Computed values

According to DD-RSH-CAM with spin-orbit coupling, Cd2Zn2TeSe3 [C2] has a theoretical VBM–CBM gap of 2.10 eV.

According to the study of a molecule's splitting in DFT (r2SCAN, on a path from the gas that only a learned potential relaxed), a (201)-oriented Mg2Pd5Sb surface [Pbam] (remark: on (201)) has a H2 dissociation barrier starting from the gas-phase molecule at the r2SCAN level of 0 eV.

At the DD-r2SCANH with spin-orbit coupling level, ZrTi2O6 [P1] shows a DD-r²SCANH Eg(min. direct) − Eg(fundamental) of 0.01 eV.

According to HSE06 hybrid DFT, Ba4HfTi3O12 [I4mm] has a theoretical band-gap energy (incl. SOC) of 3.60 eV.

At the r2SCAN+rVV10 level, LiRuSn4 [I4/mcm] shows a total magnetic moment per atom of 0.00 μB per atom.

At the r2SCAN meta-GGA level, the point defect F_i in HoNi2Al5 [Immm] (remark: 4f moments left out) shows a binding energy of a single interstitial F atom of 3.25 eV, a ΔV_rel(F_i) of 9.8 Å^3 and a net spin moment change of the simulation cell after inserting one fluorine atom of 0.00 μB.

At the HSE06+D3 level, CuInSiTe4 [I-4] shows a heat of formation of -0.21 eV per atom.

At the r2SCAN meta-GGA level, a (011)-oriented Nb36PtSi23 surface [Pmm2] shows a surface energy γ of 2.23 J m-2.

According to r2SCAN meta-GGA, Sc2Ti2N3 [C2/m] has an average surface energy of the equilibrium crystal shape of 1.479 J m-2, an area fraction of the dominant facet family in the Wulff shape of 36 %, a flatness of the Wulff construction of 1.04, an elongation of the Wulff shape of 1.04, an equilibrium morphology sphericity of 0.84 and a formation energy of a 5 nm nanoparticle of -1.620 eV per atom.

At the r2SCAN meta-GGA level, a neutral N vacancy in Ti4CuN2 [R-3m] shows a vacancy-induced Δμ_tot of -2.04 μB.

At the r2SCAN meta-GGA level, a (211)-oriented ordered Hf0.5Zr0.5Ru surface [Fm-3m] shows a work function of 3.41 eV.

According to r2SCAN meta-GGA, monoclinic Li2ZrO3 [C2/c] (gap: HSE06, wavelength: 589, thickness: 500) has a theoretical Kane energy EP of the lowest direct interband transition of 0.05 eV.